Relaxed structures from a DFT study of Ru(Me-amd)2(CO) adsorbed on Al/Ru-terminated RuAl(110)

They can include metastable forms and reference structures, such as a clean host or a free molecule. Learned potentials proposed many of the starting structures, and made any amorphous part.

A slab (Al56C9H18N4ORu57), relaxed in rev-vdW-DF2 with the first 56 atoms held:
145
Lattice="14.6617 0 0 -4.8872 12.0953 0 0 0 25" pbc="T T F"
Al 3.665 0 6
Al 10.996 0 6
Ru 1.222 0.864 6
Ru 8.553 0.864 6
Al 6.109 1.728 6
Al 13.44 1.728 6
Ru 3.665 2.592 6
Ru 10.996 2.592 6
Al 1.222 3.456 6
Al 8.553 3.456 6
Ru -1.222 4.32 6
Ru 6.109 4.32 6
Al 3.665 5.184 6
Al 10.996 5.184 6
Ru 1.222 6.048 6
Ru 8.553 6.048 6
Al -1.222 6.912 6
Al 6.109 6.912 6
Ru 3.665 7.776 6
Ru 10.996 7.776 6
Al 1.222 8.639 6
Al 8.553 8.639 6
Ru -1.222 9.503 6
Ru 6.109 9.503 6
Al -3.665 10.367 6
Al 3.665 10.367 6
Ru 1.222 11.231 6
Ru 8.553 11.231 6
Al 0 0 8.116
Al 7.331 0 8.116
Ru 4.887 0.864 8.116
Ru 12.218 0.864 8.116
Al 2.444 1.728 8.116
Al 9.774 1.728 8.116
Ru 0 2.592 8.116
Ru 7.331 2.592 8.116
Al 4.887 3.456 8.116
Al 12.218 3.456 8.116
Ru 2.444 4.32 8.116
Ru 9.774 4.32 8.116
Al 0 5.184 8.116
Al 7.331 5.184 8.116
Ru -2.444 6.048 8.116
Ru 4.887 6.048 8.116
Al 2.444 6.912 8.116
Al 9.774 6.912 8.116
Ru 0 7.776 8.116
Ru 7.331 7.776 8.116
Al -2.444 8.639 8.116
Al 4.887 8.639 8.116
Ru 2.444 9.503 8.116
Ru 9.774 9.503 8.116
Al 0 10.367 8.116
Al 7.331 10.367 8.116
Ru -2.444 11.231 8.116
Ru 4.887 11.231 8.116
Al 11.012 0.019 10.182
Ru 1.22 0.851 10.211
Ru 8.553 0.868 10.219
Al 13.44 1.725 10.203
Ru 3.671 2.584 10.209
Ru 11.012 2.613 10.184
Al 1.228 3.456 10.195
Al 8.548 3.461 10.211
Ru -1.221 4.314 10.205
Ru 6.128 4.317 10.235
Al 3.668 5.191 10.201
Al 10.999 5.191 10.209
Ru 8.554 6.047 10.215
Ru 1.215 6.053 10.216
Al -1.238 6.903 10.212
Al 6.105 6.915 10.202
Ru 3.662 7.791 10.229
Ru 10.978 7.773 10.198
Al 1.226 8.648 10.222
Al 8.538 8.634 10.207
Ru -1.218 9.508 10.247
Ru 6.107 9.516 10.21
Al -3.665 10.364 10.2
Al 3.656 10.364 10.215
Ru 8.551 11.22 10.195
Al 6.113 1.737 10.274
Ru 1.181 11.238 10.258
Al -1.248 12.091 10.251
Al 9.808 1.771 12.235
Al 2.527 12.088 12.237
Al 14.613 0.001 12.286
Ru 12.209 0.862 12.297
Al 2.447 1.74 12.29
Ru 0.013 2.587 12.288
Al 12.228 3.441 12.344
Al 4.854 3.497 12.277
Ru 2.418 4.343 12.294
Ru 9.79 4.316 12.296
Al -0.033 5.154 12.347
Ru 4.909 6.049 12.309
Ru 12.191 6.028 12.316
Al 2.487 6.919 12.334
Ru 0.04 7.698 12.287
Ru 7.325 7.746 12.308
Al -2.445 8.598 12.284
Al 4.913 8.63 12.344
Ru 9.786 9.475 12.285
Al 7.392 10.331 12.338
Ru 5.004 11.221 12.259
Ru 4.881 0.906 12.413
Al 7.352 5.151 12.352
Al 9.769 6.901 12.35
Ru -2.54 11.238 12.413
Ru 7.273 2.56 12.508
Ru 2.518 9.526 12.463
Al -0.096 10.319 12.456
N 7.542 1.008 14.163
Ru 1.259 11.449 14.241
H 0.625 8.136 14.266
N 5.29 1.295 14.442
C 2.666 9.924 14.384
C 6.558 1.999 14.459
N -0.331 10.019 14.489
N -2.386 11.127 14.537
H 9.404 0.122 14.586
H 1.088 0.556 14.918
C 8.722 0.873 15.03
C 0.008 8.681 15.028
H 9.274 1.82 15.13
H 4.011 2.867 15.105
H -4.387 10.994 15.14
H 3.348 1.224 15.206
H -0.904 8.105 15.243
C -1.387 10.6 15.195
C 4.258 1.814 15.339
C -3.522 11.658 15.301
H 7.809 3.46 15.426
O 3.15 9.693 15.455
C 6.83 2.987 15.568
H 6.078 3.786 15.567
H 0.654 8.703 15.922
H 8.42 0.504 16.026
H 4.581 1.755 16.395
H -3.332 11.735 16.38
H 6.816 2.491 16.558
C -1.328 10.54 16.706
H -0.347 10.179 17.035
H -2.099 9.873 17.122
H -1.481 11.537 17.144

A slab (Al56C9H18N4ORu57), relaxed in rev-vdW-DF2 with the first 56 atoms held:
145
Lattice="14.6617 0 0 -4.8872 12.0953 0 0 0 25" pbc="T T F"
Al 3.665 0 6
Al 10.996 0 6
Ru 1.222 0.864 6
Ru 8.553 0.864 6
Al 6.109 1.728 6
Al 13.44 1.728 6
Ru 3.665 2.592 6
Ru 10.996 2.592 6
Al 1.222 3.456 6
Al 8.553 3.456 6
Ru -1.222 4.32 6
Ru 6.109 4.32 6
Al 3.665 5.184 6
Al 10.996 5.184 6
Ru 1.222 6.048 6
Ru 8.553 6.048 6
Al -1.222 6.912 6
Al 6.109 6.912 6
Ru 3.665 7.776 6
Ru 10.996 7.776 6
Al 1.222 8.639 6
Al 8.553 8.639 6
Ru -1.222 9.503 6
Ru 6.109 9.503 6
Al -3.665 10.367 6
Al 3.665 10.367 6
Ru 1.222 11.231 6
Ru 8.553 11.231 6
Al 0 0 8.116
Al 7.331 0 8.116
Ru 4.887 0.864 8.116
Ru 12.218 0.864 8.116
Al 2.444 1.728 8.116
Al 9.774 1.728 8.116
Ru 0 2.592 8.116
Ru 7.331 2.592 8.116
Al 4.887 3.456 8.116
Al 12.218 3.456 8.116
Ru 2.444 4.32 8.116
Ru 9.774 4.32 8.116
Al 0 5.184 8.116
Al 7.331 5.184 8.116
Ru -2.444 6.048 8.116
Ru 4.887 6.048 8.116
Al 2.444 6.912 8.116
Al 9.774 6.912 8.116
Ru 0 7.776 8.116
Ru 7.331 7.776 8.116
Al -2.444 8.639 8.116
Al 4.887 8.639 8.116
Ru 2.444 9.503 8.116
Ru 9.774 9.503 8.116
Al 0 10.367 8.116
Al 7.331 10.367 8.116
Ru -2.444 11.231 8.116
Ru 4.887 11.231 8.116
Al 3.651 0 10.21
Ru 1.222 0.862 10.203
Ru 8.562 0.863 10.202
Al 6.13 1.728 10.197
Al 13.432 1.736 10.2
Ru 3.683 2.582 10.211
Ru 10.991 2.593 10.208
Al 1.225 3.458 10.201
Al 8.553 3.456 10.22
Ru -1.228 4.332 10.212
Ru 6.111 4.319 10.203
Al 3.666 5.173 10.2
Al 11.008 5.183 10.244
Ru 8.55 6.042 10.198
Ru 1.208 6.07 10.213
Al -1.216 6.912 10.238
Al 6.122 6.914 10.204
Ru 3.688 7.782 10.194
Ru 10.979 7.758 10.194
Al 8.556 8.657 10.23
Ru -1.215 9.514 10.222
Ru 6.108 9.5 10.217
Al 3.66 10.36 10.226
Ru 8.542 11.226 10.214
Al 6.107 12.091 10.204
Al 1.234 8.649 10.257
Al -3.696 10.366 10.264
Ru 1.216 11.219 10.269
Al -2.496 8.615 12.129
Al 2.519 6.838 12.196
Al 14.594 0.046 12.257
Ru 4.865 0.943 12.276
Ru 12.176 0.877 12.302
Al 2.402 1.739 12.308
Al 9.749 1.731 12.346
Ru -0.025 2.609 12.292
Ru 7.322 2.576 12.311
Ru 2.467 4.293 12.301
Ru 9.774 4.315 12.307
Al 0.058 5.158 12.295
Al 7.353 5.169 12.337
Ru 4.926 6.055 12.294
Al 9.785 6.888 12.285
Ru 7.335 7.754 12.303
Al 4.889 8.655 12.349
Al -0.072 10.409 12.345
Al 7.345 10.352 12.331
Ru 4.895 11.237 12.304
Al 2.473 12.069 12.306
Al 4.904 3.495 12.351
Al 12.201 3.462 12.351
Ru -2.353 6.061 12.423
Ru -2.516 11.273 12.405
Ru 2.414 9.413 12.516
Ru 9.801 9.565 12.547
Ru 0.024 7.766 12.612
C -1.422 7.424 13.999
N 1.465 8.333 14.085
Ru -1.708 9.457 14.239
H 4.443 0.234 14.303
N 10.853 9.006 14.383
N -3.022 11.155 14.442
C 1.457 9.657 14.546
N 0.219 10.336 14.472
C 10.433 10.338 14.509
H 2.003 6.337 14.578
O -1.871 6.481 14.669
H 6.125 0.076 14.903
H 10.612 7 14.977
C 0.238 11.716 14.952
H 1.025 0.887 15.145
C 1.923 7.32 15.064
H 2.788 0.798 15.198
C 1.877 0.214 15.349
H 9.206 8.041 15.325
C 10.305 8 15.305
H 8.99 11.735 15.313
H 8.483 10.046 15.373
H 2.899 7.568 15.504
C 9.346 10.711 15.49
H 3.36 9.517 15.566
C 2.394 10.02 15.68
H 2.603 11.094 15.699
H 1.161 7.241 15.859
H -0.14 11.81 15.985
H 10.705 8.166 16.321
H -3.058 11.986 16.404
H 9.708 10.64 16.533
H 1.947 9.742 16.654

A slab (Al56C9H18N4ORu57), relaxed in rev-vdW-DF2 with the first 56 atoms held:
145
Lattice="14.6617 0 0 -4.8872 12.0953 0 0 0 25" pbc="T T F"
Al 3.665 0 6
Al 10.996 0 6
Ru 1.222 0.864 6
Ru 8.553 0.864 6
Al 6.109 1.728 6
Al 13.44 1.728 6
Ru 3.665 2.592 6
Ru 10.996 2.592 6
Al 1.222 3.456 6
Al 8.553 3.456 6
Ru -1.222 4.32 6
Ru 6.109 4.32 6
Al 3.665 5.184 6
Al 10.996 5.184 6
Ru 1.222 6.048 6
Ru 8.553 6.048 6
Al -1.222 6.912 6
Al 6.109 6.912 6
Ru 3.665 7.776 6
Ru 10.996 7.776 6
Al 1.222 8.639 6
Al 8.553 8.639 6
Ru -1.222 9.503 6
Ru 6.109 9.503 6
Al -3.665 10.367 6
Al 3.665 10.367 6
Ru 1.222 11.231 6
Ru 8.553 11.231 6
Al 0 0 8.116
Al 7.331 0 8.116
Ru 4.887 0.864 8.116
Ru 12.218 0.864 8.116
Al 2.444 1.728 8.116
Al 9.774 1.728 8.116
Ru 0 2.592 8.116
Ru 7.331 2.592 8.116
Al 4.887 3.456 8.116
Al 12.218 3.456 8.116
Ru 2.444 4.32 8.116
Ru 9.774 4.32 8.116
Al 0 5.184 8.116
Al 7.331 5.184 8.116
Ru -2.444 6.048 8.116
Ru 4.887 6.048 8.116
Al 2.444 6.912 8.116
Al 9.774 6.912 8.116
Ru 0 7.776 8.116
Ru 7.331 7.776 8.116
Al -2.444 8.639 8.116
Al 4.887 8.639 8.116
Ru 2.444 9.503 8.116
Ru 9.774 9.503 8.116
Al 0 10.367 8.116
Al 7.331 10.367 8.116
Ru -2.444 11.231 8.116
Ru 4.887 11.231 8.116
Ru 8.52 0.824 10.158
Ru 1.218 0.87 10.212
Al 6.122 1.738 10.236
Al 13.444 1.72 10.245
Ru 3.671 2.577 10.21
Ru 11.039 2.611 10.175
Al 1.232 3.459 10.22
Ru -1.204 4.338 10.195
Al 3.671 5.168 10.196
Ru 1.232 6.049 10.205
Al -1.214 6.915 10.211
Al 6.115 6.917 10.192
Ru 3.667 7.77 10.224
Ru 11.007 7.773 10.202
Al 1.214 8.634 10.204
Al 8.56 8.641 10.18
Ru -1.23 9.5 10.208
Ru 6.091 9.507 10.215
Al -3.67 10.371 10.21
Al 3.661 10.354 10.224
Ru 1.202 11.224 10.206
Ru 8.546 11.25 10.229
Al -1.239 12.086 10.207
Al 6.111 12.08 10.244
Al 8.537 3.455 10.26
Ru 6.122 4.324 10.258
Al 10.979 5.174 10.258
Ru 8.557 6.032 10.274
Al 9.772 1.718 11.964
Al 14.649 0.019 12.331
Ru 4.848 0.843 12.292
Ru 0.01 2.624 12.304
Al 4.932 3.432 12.306
Al 12.229 3.468 12.261
Ru 2.499 4.328 12.309
Al 0.047 5.182 12.338
Ru -2.386 6.055 12.302
Ru 4.853 6.109 12.278
Al 9.83 6.891 12.299
Ru -0.005 7.779 12.319
Ru 7.318 7.864 12.27
Al -2.451 8.642 12.346
Ru 2.409 9.489 12.295
Ru 9.764 9.474 12.291
Al -0.027 10.364 12.339
Al 7.334 10.403 12.265
Ru -2.468 11.229 12.317
Al 2.417 12.042 12.304
Al 2.432 1.735 12.351
Al 7.298 5.272 12.366
Al 2.412 6.916 12.352
Al 4.866 8.721 12.369
Ru 7.386 2.5 12.528
Ru 4.904 11.296 12.495
Ru 12.181 0.857 12.599
Ru 9.756 4.247 12.597
N 8.123 4.794 14.054
Ru 10.016 1.959 14.239
C 7.343 3.619 14.394
C 10.595 3.832 14.457
N 5.356 11.816 14.488
C 6.796 12.025 14.547
N 11.932 1.311 14.609
N 7.995 2.39 14.621
H 5.658 4.875 14.893
H 9.058 6.511 14.861
H 7.477 10.022 15.037
H 13.099 2.936 15.25
H 5.359 3.159 15.213
C 6.125 3.942 15.25
C 8.38 5.71 15.189
H 8.715 11.274 15.199
H 7.743 0.436 15.331
H 6.226 1.344 15.251
O 11.149 4.487 15.29
C 7.648 11.066 15.344
H 13.91 1.353 15.378
H 3.735 10.802 15.367
C 7.297 1.422 15.486
C 12.951 1.879 15.495
H 7.443 6.177 15.534
H 5.277 9.969 15.558
C 4.803 10.963 15.555
H 8.86 5.187 16.03
H 6.416 4.088 16.305
H 7.417 11.147 16.422
H 7.424 1.71 16.544
H 12.611 1.804 16.542
H 4.936 11.427 16.55

A slab (Al56C9H18N4ORu57), relaxed in rev-vdW-DF2 with the first 56 atoms held:
145
Lattice="14.6617 0 0 -4.8872 12.0953 0 0 0 25" pbc="T T F"
Al 3.665 0 6
Al 10.996 0 6
Ru 1.222 0.864 6
Ru 8.553 0.864 6
Al 6.109 1.728 6
Al 13.44 1.728 6
Ru 3.665 2.592 6
Ru 10.996 2.592 6
Al 1.222 3.456 6
Al 8.553 3.456 6
Ru -1.222 4.32 6
Ru 6.109 4.32 6
Al 3.665 5.184 6
Al 10.996 5.184 6
Ru 1.222 6.048 6
Ru 8.553 6.048 6
Al -1.222 6.912 6
Al 6.109 6.912 6
Ru 3.665 7.776 6
Ru 10.996 7.776 6
Al 1.222 8.639 6
Al 8.553 8.639 6
Ru -1.222 9.503 6
Ru 6.109 9.503 6
Al -3.665 10.367 6
Al 3.665 10.367 6
Ru 1.222 11.231 6
Ru 8.553 11.231 6
Al 0 0 8.116
Al 7.331 0 8.116
Ru 4.887 0.864 8.116
Ru 12.218 0.864 8.116
Al 2.444 1.728 8.116
Al 9.774 1.728 8.116
Ru 0 2.592 8.116
Ru 7.331 2.592 8.116
Al 4.887 3.456 8.116
Al 12.218 3.456 8.116
Ru 2.444 4.32 8.116
Ru 9.774 4.32 8.116
Al 0 5.184 8.116
Al 7.331 5.184 8.116
Ru -2.444 6.048 8.116
Ru 4.887 6.048 8.116
Al 2.444 6.912 8.116
Al 9.774 6.912 8.116
Ru 0 7.776 8.116
Ru 7.331 7.776 8.116
Al -2.444 8.639 8.116
Al 4.887 8.639 8.116
Ru 2.444 9.503 8.116
Ru 9.774 9.503 8.116
Al 0 10.367 8.116
Al 7.331 10.367 8.116
Ru -2.444 11.231 8.116
Ru 4.887 11.231 8.116
Al 10.994 0.012 10.213
Ru 1.191 0.858 10.19
Ru 8.538 0.876 10.216
Al 6.103 1.724 10.191
Al 13.418 1.737 10.197
Ru 3.651 2.586 10.236
Ru 10.981 2.615 10.243
Al 1.216 3.458 10.226
Ru -1.222 4.32 10.225
Ru 6.109 4.32 10.218
Al 11.002 5.181 10.226
Ru 1.237 6.024 10.243
Ru 8.567 6.053 10.236
Al -1.2 6.902 10.197
Al 6.115 6.915 10.191
Ru 3.68 7.763 10.216
Ru 11.027 7.782 10.19
Al 1.225 8.627 10.213
Al 8.588 8.655 10.17
Ru -1.22 9.495 10.207
Ru 6.127 9.508 10.211
Al -3.665 10.367 10.214
Al 3.665 10.367 10.192
Ru 1.203 11.227 10.211
Ru 8.551 11.239 10.207
Al -1.257 12.079 10.17
Al 8.551 3.468 10.276
Al 3.668 5.171 10.276
Ru 4.844 0.736 12.24
Ru 7.373 7.903 12.24
Al 7.33 0.015 12.315
Ru 12.246 0.914 12.321
Al 2.36 1.724 12.255
Al 9.789 1.675 12.299
Ru -0.047 2.558 12.305
Al 4.884 3.338 12.286
Al 7.335 5.302 12.286
Ru -2.396 6.082 12.305
Al 9.858 6.915 12.255
Al 2.429 6.964 12.3
Ru -0.027 7.725 12.321
Al 4.888 8.624 12.315
Al -2.459 8.668 12.345
Ru 2.457 9.533 12.297
Ru 9.755 9.491 12.304
Ru -2.425 11.244 12.304
Ru 4.874 11.202 12.297
Al -4.872 12.067 12.345
Ru 7.295 2.584 12.376
Al 12.162 3.52 12.351
Al 0.057 5.119 12.351
Ru 4.923 6.055 12.377
Al 0.004 10.272 12.352
Al 7.327 10.463 12.352
Ru 9.653 4.248 12.55
Ru 2.565 4.391 12.55
N 3.998 3.601 14.232
N 8.221 5.037 14.232
N 7.65 2.83 14.387
Ru 6.11 4.32 14.409
N 4.567 5.808 14.388
C 8.782 3.74 14.461
C 3.436 4.897 14.462
H 4.104 1.56 14.702
H 8.118 7.077 14.707
H 8.464 0.999 15.109
H 2.529 2.301 15.097
C 3.617 2.472 15.094
C 8.604 6.164 15.096
H 9.692 6.335 15.098
H 3.75 7.639 15.108
H 6.691 1.153 15.182
H 5.523 7.487 15.183
C 7.634 1.697 15.318
C 4.581 6.941 15.319
H 10.603 4.278 15.481
H 1.616 4.356 15.48
H 10.203 2.556 15.565
C 9.775 3.567 15.586
C 2.444 5.068 15.586
H 2.014 6.078 15.567
H 3.97 2.641 16.125
H 8.253 5.994 16.127
C 6.107 4.321 16.3
H 7.707 2.037 16.365
H 4.508 6.602 16.366
H 9.294 3.725 16.57
H 2.924 4.909 16.571
O 6.101 4.321 17.464
